## argutite (germanium dioxide), point defect Os$_{Ge}$, charge +1, spin 3/2, about D2h symmetry, nucleus: Os with 6 O at 1.93 to 1.94 Å, part of the defect and with the most spin
PBEsol on HSE06 geometries results
remark: transition-metal guests' couplings missed their lab check; the ground state is unsure; not a gapped ground state in this method; much of the isotropic part may be the PAW potential's error; the PAW potential made test molecules' isotropic parts too large; the orbital term is left out, and may be large; the isotropic part lacks core polarization
isotropic ¹⁸⁹Os hyperfine coupling a: -168 MHz

## W(NtBu)2(NMe2)2 adsorbed on bare Ti(0001), coverage 0.64 per nm², intact
r²SCAN+rVV10 results
remark: partly dissociated, with a bond stretched by over 18%; the slab's magnetism is unchecked; the slab's magnetism is probably much exaggerated; at best metastable, as a reacted form is lower in r2SCAN+rVV10
deformation energy of the surface: 1.25 eV
deformation energy of the adsorbate: 9.21 eV
interaction energy of the deformed adsorbate and surface: -15.16 eV
nonlocal dispersion term of the adsorption energy: -1.54 eV

## one Al adatom on strained Cu(110) (ε$_{xx}$ = ε$_{yy}$ = +3%)
PBEsol results
remark: the same calculation in r2SCAN+rVV10 missed its lab check on metal adatoms; the adatom is metastable, as it's lower once it enters or rearranges the surface
adsorption energy from the free atom (negative if bound): -4.188 eV

## Ti(C$_{6}$H$_{6}$)$_{2}$* → Ti(C$_{6}$H$_{6}$)* + C$_{6}$H$_{6}$* on C54-TiSi$_{2}$(111) (Si-terminated) with 8.8 Si/nm² preadsorbed, slab cell with a surface area of 1.82 nm²
rev-vdW-DF2 results
remark: this method missed its lab check on clean surfaces' barriers; the search may have missed a lower arrangement of the layer; DFT didn't follow the whole path
activation barrier from the adsorbed reactant: 0.95 eV
energy of the transition state relative to the gas-phase reactant: -1.06 eV

## acid hydrolysis of the Al–O bond in the Al$_{2}$O$_{3}$ cluster model AlF$_{2}$(H$_{2}$O)-OAl(OH)$_{2}$(H$_{2}$O) by aqueous H$_{3}$O⁺, hydrolysis in 1 M etchant with 3 extra explicit solvent waters
ωB97M-V/SMD//B3LYP-D4 results
remark: this method missed its lab check; the metal has fewer neighbors than in many solids, so may react far more easily than its film; the metal may hold too few waters; ωB97M-V's barriers on metals are below measured ones; forms with a further bridge, which can be much lower, were left out
gas-phase electronic part of the Gibbs energy barrier at 25 °C: 188.4 kJ/mol
continuum solvation part of the Gibbs energy barrier at 25 °C: -140.3 kJ/mol
zero-point part of the Gibbs energy barrier at 25 °C: -5.4 kJ/mol
thermal enthalpy part of the Gibbs energy barrier at 25 °C: -1.1 kJ/mol
entropic (-TΔS) part of the Gibbs energy barrier at 25 °C: 0.5 kJ/mol

## •N≡Ga3 dangling bond with an added H, near the interface of Si$_{3}$N$_{4}$ on polar-face GaN, depth 1.0 Å in the GaN, N-polar (000$\bar{1}$) face against Si$_{3}$N$_{4}$, interface 2
HISS results
remark: one site in one model; the defect moves or rebonds away from this site; a lower structure may be missing; not checked against measurements
passivation reaction energy (negative if exothermic) exchanging atoms with H2 molecules (Fermi level at mid-gap of GaN): -1.38 eV

## CdF$_{2}$ (111), reaction Cd* + 2 F* + 2 HCOOH(g) → Cd vacancy + Cd(HCOO)2(g) + 2 HF(g) at a top Cd atom (originally bonded to 7 F), 1.50 nm² slab cell
ωB97M-V//r²SCAN+rVV10 results
remark: r2SCAN+rVV10 missed its lab check on which materials etch
overall reaction energy per atom removed: 3.88 eV

## MoSe$_{2}$ (2H polytype, P63/mmc) containing 6.7×10²⁰ Zr atoms per cm³ on 4.17% of its Mo lattice sites, layered bulk crystal, periodic neutral dopants, pristine r2SCAN+rVV10 cell, no SOC
r²SCAN on r²SCAN+rVV10 geometries results
remark: not checked against measurements
theoretical band gap of the undoped host: 0.998 eV

## (0001) face of wurtzite-structure ZnO after hydroxylation, carrying 5.6 OH bridges per nm², C atom (in C4H9O; bonded to O and 3 C) of the adsorbed product of the step OH* + tBuOH → OtBu* + H2O, coverage = 0.92/nm2
r²SCAN ΔSCF on r²SCAN+rVV10 geometries results
remark: the slab has an unscreened polarization field; the slab's own field lowers the top's lines by roughly 0.2 eV against the substrate's; the product may have lower forms
core-level C 1s binding energy (from the vacuum level of the adsorbate-free surface, calibrated to one measured line): 289.98 eV

## gas-phase reaction of the precursor Ir(C$_{2}$H$_{4}$)(acac) with the co-reactant CH$_{4}$, giving IrH(C$_{2}$H$_{4}$)(acac)(CH$_{3}$) by oxidative addition, acac: acetylacetonate
ωB97X-D3(BJ) results
C-H distance (broken bond, in the product): 2.19 Å
C-H Mayer bond order (broken bond, in the product): 0.06
Ir-C distance (new bond in the product): 2.06 Å
Ir-C Mayer bond order (new bond in the product): 0.99
Ir-H distance (new bond in the product): 1.52 Å
Ir-H Mayer bond order (new bond in the product): 0.94

## aqueous-phase rupture of the Si–O linkage by H$_{3}$PO$_{4}$ in hafnium silicate modeled as the cluster Si(OH)$_{3}$-OHf(OH)$_{3}$, 3 added explicit waters, c(etchant) = 1 mol/L, along the associative path
B3LYP-D4/C-PCM results
remark: this method missed its lab check; the metal has fewer neighbors than in many solids, so may react far more easily than its film; the metal may hold too few waters; forms with a further bridge, which can be much lower, were left out
Gibbs energy rise at 25 °C (between the two points that set ωB97M-V's barrier): 86.3 kJ/mol

## Rh thermal ALD process [RhCl(PF3)2]2/NH3 on Rh(100), doses: 10 Pa for 2 s then 100 Pa for 10 s, with 5 s purges
a mean-field microkinetic model on RPBE//rev-vdW-DF2 (worse than guessing on published processes) results
remark: this model missed its lab check; depends on steps whose barriers are unknown; saturation is unsure, as dense layers rebuild the surface; self-limited growth
net Rh growth per cycle (300 °C): 1.5 atoms/nm²